fluorinated m-ZrO$_{2}$(001) with 7.5 bridging F/nm², C atom (in C3H9Si; bonded to 3 H and Si; C-Si 1.87 Å) of reacted SiMe3Cl (split into C3H9Si (on O) and Cl (on Zr)), adsorbed at a surface density of 0.93 × 10¹⁴ per cm² by r²SCAN on r²SCAN+rVV10 geometries (remark: other products may be lower) -> Bader charge of C (ground state) -0.65 e, Bader charge of C (with the core hole, counting its charge) -1.40 e, adsorbate's gain of Bader electrons with the core hole (which overstates the charge transfer) 0.12
bare Cu(111), C atom (in CH3Cd; bonded to 3 H and Cd) of reacted CdMe2 (split into CH3Cd (on Cu) and CH3 (on Cu)), coverage 1.14 per nm² by r²SCAN on r²SCAN+rVV10 geometries (remark: other products may be lower) -> Bader charge of C (ground state) -0.35 e
β-Si3N4(0001) with 6.0 NH2 and 6.0 NH per nm², C atom (in C9H24N3Zr; bonded to 3 H and N; one of 3 alike) of the adsorbed product of the step N-H* + Zr(NEtMe)4 → N-Zr(NEtMe)3* + HNEtMe, coverage 0.67 per nm² by r²SCAN on r²SCAN+rVV10 geometries (remark: the product may have lower forms) -> Bader charge of C (ground state) 0.39 e, Bader charge of C (with the core hole, counting its charge) -0.75 e, adsorbate's gain of Bader electrons with the core hole (which overstates the charge transfer) 0.11, range of the initial-state C 1s shifts over the like atoms (highest less lowest) 0.38 eV
hydroxylated (0001) surface of wurtzite ZnO with 5.6 bridging OH groups per nm², C atom (in C6H18HfN3; bonded to 3 H and N; one of 6 alike) of the adsorbed product of the step O-H* + Hf(NMe2)4 → O-Hf(NMe2)3* + HNMe2, adsorbed at a surface density of 0.92 × 10¹⁴ per cm² by r²SCAN on r²SCAN+rVV10 geometries (remark: the slab has an unscreened polarization field; the product may have lower forms) -> Bader charge of C (ground state) 0.44 e, range of the initial-state C 1s shifts over the like atoms (highest less lowest) 0.47 eV
4H-silicon carbide (P6$_{3}$mc), complex formed by a substitutional oxygen impurity at the carbon site and a substitutional titanium impurity at the silicon site, 4H polytype, charge 0, on the C site with 4 Si at 1.88 to 1.90 Å and the Si site with 4 C at 1.88 to 1.89 Å, atom: C with 3 Si at 1.86 to 1.88 Å and 1 Ti at 2.00 Å, 2.0 Å from the defect by r²SCAN (remark: the ground state's spin is unsure) -> Bader charge of C (ground state) -2.50 e, change in the Bader charge of C (from the perfect crystal) 0.23 e
low-cristobalite SiO$_{2}$ (101) facet terminated by single silanols at 4.9/nm², C atom (bonded to 2 H, N and C; one of 6 alike) of intact adsorbed Al(NEt2)3, adsorbed at a surface density of 0.61 × 10¹⁴ per cm² by r²SCAN on r²SCAN+rVV10 geometries (remark: at best metastable, as a reacted form is lower) -> Bader charge of C (ground state) 0.35 e, Bader charge of C (with the core hole, counting its charge) -0.77 e, adsorbate's gain of Bader electrons with the core hole (which overstates the charge transfer) 0.07, range of the initial-state C 1s shifts over the like atoms (highest less lowest) 0.15 eV
bare, unpassivated (001) surface of the monoclinic polymorph of HfO$_{2}$, C atom (bonded to 3 H and Si; one of 2 alike) of intact adsorbed SiMe2(NMe2)2, adsorbed at a surface density of 0.95 × 10¹⁴ per cm² by r²SCAN on r²SCAN+rVV10 geometries (remark: the surface is metastable, as it has a lower form; a bond of the surface opens) -> Bader charge of C (ground state) -0.78 e, Bader charge of C (with the core hole, counting its charge) -1.41 e, adsorbate's gain of Bader electrons with the core hole (which overstates the charge transfer) 0.09, range of the initial-state C 1s shifts over the like atoms (highest less lowest) 0.18 eV
bare (111) face of Cu$_{2}$O, C atom (bonded to H, O and 2 C) of intact adsorbed iPrOH, adsorbed at a surface density of 0.81 × 10¹⁴ per cm² by r²SCAN on r²SCAN+rVV10 geometries (remark: another termination may be more stable; the surface is metastable, as it has a lower form; includes a rearrangement of the slab; less sure, as electrons probably drifted into a level that the hole pulls down) -> Bader charge of C (with the core hole, counting its charge) -0.60 e, adsorbate's gain of Bader electrons with the core hole (which overstates the charge transfer) 0.20
clean β-Ga$_{2}$O$_{3}$(010) surface, C atom (bonded to O and Mo; one of 5 alike) of intact adsorbed Mo(CO)6, adsorbed at a surface density of 0.73 × 10¹⁴ per cm² by r²SCAN on r²SCAN+rVV10 geometries (remark: the surface is metastable, as it has a lower form) -> Bader charge of C (ground state) 0.92 e, range of the initial-state C 1s shifts over the like atoms (highest less lowest) 0.67 eV
clean Si(100)-p(2×2) with buckled dimers, C atom (in C6H18N3Ti; bonded to 3 H and N; C-N 1.48 Å) of the adsorbed product of the step Ti(NMe2)4 → Ti(NMe2)3* + NMe2*, adsorbed at a surface density of 0.85 × 10¹⁴ per cm² by r²SCAN on r²SCAN+rVV10 geometries (remark: the product may have lower forms) -> Bader charge of C (ground state) 0.25 e, Bader charge of C (with the core hole, counting its charge) -0.81 e, adsorbate's gain of Bader electrons with the core hole (which overstates the charge transfer) 0.22
dimerized (100) surface of Si$_{0.5}$Ge$_{0.5}$ with (2×1) periodicity and one chlorine atom adsorbed on each dimer atom, C atom (in C2H5; bonded to 3 H and C) of reacted ZnEt2 (split into C2H5ClZn (with Cl from the slab, on Cl) and C2H5 (on Ge)), adsorbed at a surface density of 0.82 × 10¹⁴ per cm² by r²SCAN on r²SCAN+rVV10 geometries (remark: one random arrangement of the alloy; other products may be lower) -> Bader charge of C (ground state) -0.02 e, Bader charge of C (with the core hole, counting its charge) -1.13 e, adsorbate's gain of Bader electrons with the core hole (which overstates the charge transfer) 0.26
W(110) (clean surface), C atom (bonded to H, 2 C and Mo, and to W of the surface; C-C 1.45 to 1.53 Å, C-Mo 2.32 Å, C-surface W 2.33 Å) of intact adsorbed Mo(C6H6)2, adsorbed at a surface density of 0.88 × 10¹⁴ per cm² by r²SCAN on r²SCAN+rVV10 geometries (remark: partly dissociated, with a bond stretched by over 18%) -> Bader charge of C (ground state) -0.38 e, Bader charge of C (with the core hole, counting its charge) -1.22 e, adsorbate's gain of Bader electrons with the core hole (which overstates the charge transfer) 0.90
bare Co(0001), C atom (in C6H18N3Ti; bonded to 3 H and N; one of 6 alike) of the adsorbed product of the step Ti(NMe2)4 → Ti(NMe2)3* + NMe2*, coverage 1.19 per nm² by r²SCAN on r²SCAN+rVV10 geometries (remark: the product may have lower forms) -> Bader charge of C (ground state) 0.38 e, range of the initial-state C 1s shifts over the like atoms (highest less lowest) 0.40 eV
bare (100) face of TiN, C atom (in C2H6N; bonded to 3 H and N; C-N 1.46 Å; one of 3 alike) of the adsorbed product of the step Hf(NMe2)3* → Hf(NMe2)2* + NMe2* (earlier: Hf(NMe2)4 dissociates at its bond to NMe2), adsorbed at a surface density of 0.86 × 10¹⁴ per cm² by r²SCAN on r²SCAN+rVV10 geometries (remark: the program warned about the relaxation's electronic state; the product may have lower forms) -> Bader charge of C (ground state) 0.43 e, Bader charge of C (with the core hole, counting its charge) -0.74 e, adsorbate's gain of Bader electrons with the core hole (which overstates the charge transfer) 0.60, range of the initial-state C 1s shifts over the like atoms (highest less lowest) 0.26 eV
bare Al(111), C atom (in C5H5Ru; bonded to H, 2 C and Ru; one of 5 alike) of the adsorbed product of the step RuCp2 → Ru(C5H5)* + C5H5*, coverage 0.91 per nm² by r²SCAN on r²SCAN+rVV10 geometries (remark: the product may have lower forms) -> Bader charge of C (ground state) -0.12 e, Bader charge of C (with the core hole, counting its charge) -1.24 e, adsorbate's gain of Bader electrons with the core hole (which overstates the charge transfer) 0.78, range of the initial-state C 1s shifts over the like atoms (highest less lowest) 0.07 eV
zinc-blende ZnS(110) with one H$_{2}$S per top-layer Zn, one third dissociated to SH + H, C atom (in C2H6S; bonded to 3 H and C) of reacted EtSH (bonded to the surface, from which H2S came loose), adsorbed at a surface density of 0.82 × 10¹⁴ per cm² by r²SCAN on r²SCAN+rVV10 geometries (remark: the surface is metastable, as it has a lower form; other products may be lower) -> Bader charge of C (ground state) 0.04 e, Bader charge of C (with the core hole, counting its charge) -1.11 e, adsorbate's gain of Bader electrons with the core hole (which overstates the charge transfer) 0.14
Ir(111) (clean surface), C atom (bonded to O and 2 C; one of 3 alike) of intact adsorbed Ir(acac)3, adsorbed at a surface density of 0.63 × 10¹⁴ per cm² by r²SCAN on r²SCAN+rVV10 geometries (remark: a charge-transfer final state, so the main line may lie higher) -> Bader charge of C (with the core hole, counting its charge) -0.47 e, adsorbate's gain of Bader electrons with the core hole (which overstates the charge transfer) 0.93
bare, unpassivated (001) surface of the C54 polymorph of TiSi$_{2}$, C atom (bonded to 3 H and Si; one of 3 alike) of intact adsorbed SiMe3(OMe), adsorbed at a surface density of 0.64 × 10¹⁴ per cm² by r²SCAN on r²SCAN+rVV10 geometries (remark: the thin slab distorts; the surface is metastable, as it has a lower form; at best metastable, as a reacted form is lower; a bond of the surface opens) -> Bader charge of C (ground state) -0.76 e, range of the initial-state C 1s shifts over the like atoms (highest less lowest) 0.11 eV
hydroxyl-covered (0001) face of alpha-Al$_{2}$O$_{3}$ bearing 15.3 bridged OH groups per square nanometre, C atom (in C4H10AlO3; bonded to 2 H, O and C) of the adsorbed product of the step O-AlEt2* + O3 → O-AlEt(CH2CH2-OOOH)* (earlier: AlEt3 monomer binds at O-H and loses Et as C2H6), adsorbed at a surface density of 0.73 × 10¹⁴ per cm² by r²SCAN on r²SCAN+rVV10 geometries (remark: the product may have lower forms) -> Bader charge of C (ground state) 0.38 e, Bader charge of C (with the core hole, counting its charge) -0.65 e, adsorbate's gain of Bader electrons with the core hole (which overstates the charge transfer) 0.11
clean Ge(100)-p(2×2) with buckled dimers, C atom (bonded to 3 F and C) of intact adsorbed CF3COOH, adsorbed at a surface density of 0.78 × 10¹⁴ per cm² by r²SCAN on r²SCAN+rVV10 geometries -> Bader charge of C (ground state) 1.84 e
Ta(110) (clean surface), C atom (in C8H13Pt; bonded to H and 2 C, and to 2 Ta of the surface) of reacted Pt(MeCp)Me3 (split into C8H13Pt (on Ta) and CH3 (on Ta)), adsorbed at a surface density of 0.81 × 10¹⁴ per cm² by r²SCAN on r²SCAN+rVV10 geometries (remark: other products may be lower) -> Bader charge of C (ground state) -0.50 e, Bader charge of C (with the core hole, counting its charge) -1.24 e, adsorbate's gain of Bader electrons with the core hole (which overstates the charge transfer) 0.76
zinc-blende InP (F-43m), C on P's site next to C on P's site, charge +2, atom: C with 1 C at 1.26 Å and 1 In at 2.32 Å, part of the defect by r²SCAN (remark: leaves out electrons in basins with no nucleus) -> Bader charge of C (ground state) -0.25 e
bare (10$\bar{1}$0) face of GaN, C atom (bonded to 3 H and Al; one of 2 alike) of intact adsorbed AlMe2Cl, adsorbed at a surface density of 1.01 × 10¹⁴ per cm² by r²SCAN on r²SCAN+rVV10 geometries (remark: at best metastable, as a reacted form is lower) -> Bader charge of C (ground state) -0.76 e, Bader charge of C (with the core hole, counting its charge) -1.39 e, adsorbate's gain of Bader electrons with the core hole (which overstates the charge transfer) 0.12
RhSi (rhodium silicide) (Pnma), C bound to the Rh vacancy, C surrounded by 4 Si and 1 Rh, with matrix Si pushed off the lattice sites by r²SCAN -> Bader charge of C -2.52 e, Bader volume of C 13.6 Å³